Computed values

With DD-r2SCAN, we obtain for O(i) in AlN (spin state with total moment 1 μB for defect charge -1 and 0 μB for defect charge -2, metastable form of the defect at charge -1) (remark: one charge is never the lowest (negative U); such barriers missed their lab check, and real ones can be far lower) a classical barrier for electron capture at charge state -1 (configuration-coordinate diagram) of 0.50 eV and an electron capture barrier from Marcus theory (initial charge state -1) of 0.99 eV. With r2SCAN-D4//ωB97X-D3(BJ), we obtain for the gas-phase abstraction MoH2(EtCp)2 + CH3 → MoH2(cyclo[C(CH2CH2)CHCHCHCH])(EtCp) + CH4 (remark: the same calculation in ωB97M-V missed its lab check on activation energies) a Δ‡H at 298 K (doublet PES, referenced to separated reactants) of 42.8 kJ mol⁻¹. With CCSD(T) with measured sublimation enthalpies and rev-vdW-DF2's formation energy of the solid, we obtain for the overall reaction WF6(g) + (7/6) Si3H8(g) = WSi2(s) + (3/2) SiF4(g) + (14/3) H2(g) a ΔH(298 K) of reaction of -8.31 eV. Calculations on an O atom (bonded to 4 In at 2.15 to 2.20 Å) in non-crystalline In-Zn oxide of metal composition In:Zn = 5:1 (quenched, defect-free, sample ID 7) with HSE06 on r2SCAN geometries (remark: such values missed their lab check; a learned potential made the glass; the sign means little, as η is near 1) yield an electric quadrupole coupling constant C_Q of the O-17 nucleus of 2.05 MHz. With DFT (r2SCAN), we obtain for vacancy-mediated Pt diffusion in Mo3Al (Pm-3n, cubic) (on the Mo sublattice, in a pair with one Mo vacancy) (remark: this method missed its lab check; an upper bound) an activation energy for diffusion with a frozen-in vacancy concentration of 2.48 eV. Calculations on a nearest-neighbor V(Si)–Mg(Si) pair in 4H-SiC (kk configuration on Si sites, total magnetic moment 0 μ_B for q = 0 and 1 μ_B for q = -1, metastable configuration for q = 0) with DFT (r2SCAN) (remark: the same atoms are lower as another defect; may be a broken-symmetry spin state) yield a mass-weighted atomic displacement between the relaxed 0 and -1 charge states of 0.72 amu^½ Å and a largest atomic displacement between the 0 and -1 charge states of 0.09 Å. Calculations on a nearest-neighbor W(Hf)–Al(Zr) pair in ordered Hf0.5Zr0.5O2 (Pc, monoclinic) (polar orthorhombic phase, Hf and Zr in alternate (001) planes, charge -3, spin 1, about C1 symmetry, nucleus: Zr with 7 O at 2.04 to 2.29 Å, 3.44 Å from the atom with the most spin) with r2SCAN on HSE06 geometries (remark: not checked against measurements) yield a CQ(⁹¹Zr) of 17.8 MHz. With ωB97X-D3(BJ), we obtain for the reactant complex of the gas-phase ligand exchange Co(acac)2 + AlH(CH3)2 → CoH(acac) + Al(acac)(CH3)2 (quartet; acac: acetylacetonate) a Co–O separation for the bond that undergoes scission in the reaction of 1.98 Å, a bond order (Mayer) of the Co–O bond broken on going from reactants to products of 0.79, an Al–H separation for the bond that undergoes scission in the reaction of 1.61 Å, a bond order (Mayer) of the Al–H bond broken on going from reactants to products of 0.94, a r_Co–H (bond formed during the reaction) of 4.38 Å and a Co-H MBO (bond formed on reaction) of 0.00. Calculations on diffusion of the pair of substitutional S and a vacancy on Ni sites along the Σ5 (310)[001] symmetric tilt grain boundary in fluorite NiSi2 with RPBE (remark: not checked against measurements; a path might leave an antisite behind; a lower path may exist) yield an activation energy for migration along [001] of 2.52 eV and an activation energy for migration along [1-30] of 2.51 eV. Calculations on the F-decorated V_N near the interface between Si3N4 and the polar GaN surfaces (Ga-face GaN(0001)/Si3N4, interface no. 1, 3.9 Å on the GaN side) with DFT (r2SCAN) (remark: one site in one model; not checked against measurements) yield a F binding energy (positive if bound) relative to interstitial F 4.9 Å into GaN, Fermi level at the GaN VBM of 5.83 eV, a fluorine binding energy (> 0 if bound) relative to the interstitial 4.9 Å within GaN, EF at mid-gap of GaN of 4.38 eV and a binding energy of F (positive for bound) referenced to the F interstitial 4.9 Å deep in GaN, EF at the conduction-band minimum of GaN of 2.65 eV. With DFT (r2SCAN), we obtain for Br(i) migration in AlAs (path: the lowest for long-range travel, charge +1) (remark: not checked against measurements) an activation energy for migration under hydrostatic strain, volume change -1.5% of 1.277 eV, an activation energy for migration under hydrostatic strain, volume change +1.5% of 1.211 eV, a minimum hopping barrier among orientations at ε_biaxial = -2% in the (001) plane of 1.135 eV, a minimum hopping barrier among orientations at ε_biaxial = +2% in the (001) plane of 1.132 eV, a migration energy at -1% strain under uniaxial stress along [110], most favorable orientation of 1.278 eV and a migration energy at +1% strain under uniaxial stress along [110], most favorable orientation of 1.267 eV. Calculations on one impact of a neutral 50 eV Ar atom on clean (110) surface of tungsten (incidence angle 75° from the surface normal, impact parameters 1.79 and 1.24 Å to two top-layer W atoms, slab at 0 K, depth measured from the topmost host atom, positive inward) with r2SCAN molecular dynamics (remark: one trajectory, not a mean) yield a projectile dNN (t = 25.9 fs) of 3.38 Å, a projectile dNN (t = 30.1 fs) of 3.42 Å, a projectile dNN (t = 64 fs) of 2.04 Å, a projectile dNN (t = 94 fs) of 2.40 Å, a projectile dNN (t = 127.9 fs) of 3.53 Å and a projectile dNN (t = 161.6 fs) of 4.59 Å. Calculations on the reaction Ge-S + HCl → Ge-Cl + H-S of one molecule with one Ge-S bond in amorphous GeS2 network (scission of a representative 2.22 Å bond, with 4 S around the attacked germanium and 2 Ge subtending 106° at the leaving sulfur) with rev-vdW-DF2 on r2SCAN+rVV10 geometries (remark: barely checked against measurements; a learned potential made the glass; probably about 0.2 eV too low, to judge by coupled cluster on molecules) yield a barrier height ΔE‡ relative to the infinitely separated molecule and glass of 0.76 eV and a transition-state energy above the molecule's lowest state beside the bond of 1.09 eV. With LDA on r2SCAN+rVV10 geometries, we obtain for a shorted capacitor of wurtzite Al0.67Sc0.33N (0001) between Pt(111) electrodes (8 cation planes thick, ordered alloy with zigzag chains of the rarer cation, fcc Pt strained to fit the film, single domain, with In in place of all the outermost cations at its top interface, polarized away from the top interface) (remark: not checked against measurements; an interface reacted) an out-of-plane electric field E_film (negative if opposed to the polarization P) of -2.3 MV/cm. Calculations on the band of the scissor of NH2 bonded to Si (mixed with the scissor of NH2 bonded to Hf and Si; the higher in wavenumber of 2 such; one mode per cell) at the reacting site after the step N-H* + Hf(NMe2)4 → N-Hf(NMe2)3* + HNMe2 on β-Si3N4(10-10) with surface densities of 4.5 nm⁻² for NH2 and 4.5 nm⁻² for NH (simulation cell of 1.3 nm²) with DFT (PBEsol) (remark: such values missed their lab check in r2SCAN+rVV10; the product may have lower forms) yield a harmonic vibrational frequency of 1535 cm^-1. Calculations on the band of the torsion of OH bonded to Si (the lower in wavenumber of 2 such; one mode per cell) at the reacting site after the step O-H* + SiMe3(NEt2) → O-SiMe2(NEt2)* + CH4 on α-cristobalite SiO2(101) surface with 4.9 single silanol groups per nm² (simulation cell of 1.6 nm²) with rev-vdW-DF2 (remark: not checked against measurements; the product may have lower forms; less sure, as it couples to atoms that were held) yield an infrared intensity per cell for polarization perpendicular to the surface of 0.1 km/mol.